Simulation summary

## Mn<sub>3</sub>PtNi<sub>4</sub> (space group I4/mmm, tetragonal)
r2SCAN results
net moment: 1.68 μB/atom

## MnRh<sub>5</sub>Cu<sub>2</sub> (space group I4/mmm, tetragonal), +0.8% isotropic strain within the (100) plane
r2SCAN results
net moment: 0.32 μB/atom

## LiNiI<sub>4</sub> (space group P2/m, monoclinic)
r2SCAN results
net moment: 0.20 μB/atom

## Cr<sub>3</sub>GaC<sub>2</sub> (space group P6<sub>3</sub>/mmc, hexagonal)
HSE06 results
net moment: 1.24 μB/atom

## Ba2UCrO6 (space group Fm-3m)
mTASK results
net moment: 0.40 μB/atom

## iron distannide (space group I4/mcm, tetragonal), -2.4% isotropic strain within the (001) plane
SCAN+rVV10 results
net moment: 0.60 μB/atom

## Pd<sub>3</sub>Pt<sub>2</sub>Ni<sub>3</sub> (space group R3m, rhombohedral), external pressure of 8 GPa
PBEsol results
net moment: 0.44 μB/atom

## MnFeSe2 (space group P-4m2)
LDA results
net moment: 0.41 μB/atom